Computed values

At the r²SCAN level, the Ca-Y-Pt compound Ca2YPt2 (space group R-3) shows an incompressibility of 59 GPa.
At the r²SCAN level, the Cr2Mn2SiB4(121) surface (space group Immm) shows a surface energy per unit area of 2.21 J/m².
At the r²SCAN level, Nb4MoGe5Sb5 (space group P4/nmm) shows an incompressibility of 131 GPa.
According to LDA, L10 NiPt (compare: elements) has a DFT-LDA atomic volume of 12.45 A^3/atom, a LDA formation energy of -0.078 eV/atom and a maximum local magnetic moment (LDA) of 0.29 Bohr magnetons. In the lab, Pt0.5Ni0.5 (alloy, Fm-3m) shows a formation enthalpy of -0.09601 eV/atom (298 K, solid solution, from solid Pt and Ni).
According to SCAN, sodium indium nitride (Na3InN2) (space group Ia-3) has a magnetization M of 0.00 μB/atom.
At the r2SCAN+rVV10 level, the rubidium tetrachloroaurate(31-1) surface (space group C2/c) shows a surface energy per unit area of 0.23 J/m².
At the HSE level, TlSbO3 (space group P-31c) shows a calculated band gap of 3.51 eV.
At the r2SCAN+rVV10 level, calcium aluminum arsenide (CaAl2As2) (space group R-3m) shows a G of 45 GPa and a Young's modulus E of 109 GPa.
At the r²SCAN level, the Hf4SiN2(130) surface (space group Cmcm) shows an E_ads(H) from r2SCAN of -1.41 eV.
At the r²SCAN level, Mg5O4Te (space group P-421m) shows an enthalpy of formation of -2.35 eV/atom.
At the HSE level, ordered Cd0.5Zn0.5F2 (space group I41/a) shows a calculated smallest valence-to-conduction band separation at the same k-point of 5.96 eV and a calculated band gap with SOC of 5.87 eV.
According to r²SCAN, SmTiO2N (space group Pmc21) has a G of 107 GPa and a Young's modulus E of 272 GPa.
According to r2SCAN with spin-orbit coupling, orthorhombic bismuth tungstate (space group Pca21) has a VB-edge spin splitting Δ_v from r2SCAN of 4 meV, a linear spin-splitting coefficient at the valence band maximum (r2SCAN) of 0.02 eV Å, a r2SCAN Rashba fraction of the VBM spin texture of 0.00 %, a r2SCAN spin splitting at the conduction band minimum of 190 meV and a linear spin-splitting coefficient at the conduction band minimum (r2SCAN) of 0.63 eV Å.
At the r²SCAN level, the Ta-Re compound Ta4Re (space group I4/m) shows an average volume per atom of 17.3 A^3/atom.
At the r²SCAN level, magnesium tungsten oxide (Mg3WO6) (space group R-3) shows an electronic part of the relative permittivity at the r²SCAN level of 3.82.
According to r2SCANh, rhenium indium gallium phosphide (ReIn7Ga24P32) (space group P-43m) has a calculated band gap of 1.42 eV.
According to GGA-PBEsol, C54 titanium digermanide (space group Fddd) has a magnetization M of 0.00 μB/atom.
According to GGA-PBEsol, sodium copper sulfide (NaCuS) (space group P213) has an incompressibility of 48 GPa.
According to LDA, the Ti-Pd-Al compound Ti6Pd16Al7 (space group Fm-3m) has a G of 61 GPa and a Young's modulus E of 164 GPa.
At the HSE06 (on a learned potential's structures, which DFT didn't relax again where its forces were small, with any size correction from that potential's own relaxations, and in HSE06's lattice) level, Zn2FeInO5 (space group P63/mmc) (ion: H, by: interstitial, directions: 1) shows a HSE06 diffusion barrier for interstitial hydrogen along the most favourable path of 0.63 eV.
At the HSE level, Ge2SiN4 (space group R-3) shows a calculated smallest valence-to-conduction band separation at the same k-point of 4.53 eV and a calculated band gap with SOC of 4.49 eV.
At the r²SCAN level, the Y-Pb-Sn compound YPb2Sn (space group Cmcm) shows a magnetization M of 0.00 μB/atom.
At the r²SCAN level, a (20-21)-oriented surface of Ru-Pt-Sn compound RuPtSn2 (space group P-3m1) shows an E_vac − E_F of 4.27 eV.
According to HSEsol, Ag15Cd8SnGe8BSe31 (space group P1) has a calculated band gap of 0.00 eV.